Simulation summary

crystal & case & theory & remark & ¹⁷O quadrupole coupling constant (C_Q) [MHz] & asymmetry parameter η of the electric field gradient tensor \\
\hline
amorphous InGaZnO4 of low density (4.75 g/cm³) & O atom (bonded to 1 In, 1 Ga and 2 Zn; 3.39 Å from the defect) at interstitial H (charge -1; as a hydroxyl; nearest metals Ga at 2.6 Å, In at 2.9 Å, In at 3.0 Å, Ga at 3.8 Å and Zn at 3.8 Å) & r²SCAN & such values missed their lab check; a learned potential made the glass; metals trap two of the electrons, and in HSE06 such forms are almost never as stable as charge +1 & 1.50 & 0.21 \\